With DFT (PBE), we obtain for Cs$_2$BaAsI (No. 129) a formation energy per atom of -1.0 eV per atom.
With DFT (r2SCAN), we obtain for Ti6GeSb (Pm-3) a formation energy per atom of -0.4 eV per atom.
With r2SCAN+U, we obtain for Li4Ni3SnO8 (C2/m) a formation energy per atom of -1.7 eV per atom.
With DFT (r2SCAN), we obtain for TeO$_3$ (No. 182) a formation energy per atom of -0.9 eV per atom. In the lab, TeO3 (R-3c) shows a formation enthalpy of -83.6 kcal/mol, or -0.906 eV/atom.
With DFT (r2SCAN), we obtain for TiRuRhGe (No. 216) a formation energy per atom of -0.7 eV per atom.
With DFT (r2SCAN), we obtain for Ca$_{18}$B$_7$N$_7$F$_{36}$ (No. 143) a formation energy per atom of -3.6 eV per atom.
Calculations on La$_2$TeO$_6$ (No. 225) with DFT (PBE) yield a formation energy per atom of -2.3 eV per atom.
With DFT (r2SCAN), we obtain for KAsO3 (R-3) a formation energy per atom of -1.7 eV per atom.